DFT results

crystal & symmetry & theory & V/N [Å³ per atom] \\
\hline
monoclinic WV$_3$Nb & No. 12 & r2SCAN & 14.8 \\
Cu13MnGe3S16 & P-43n & r2SCAN & 17.6 \\
orthorhombic ZnAuCa & No. 44 & r2SCAN & 21.4 \\
orthorhombic CsSeCN & No. 62 & r2SCAN+rVV10 & 27.0 \\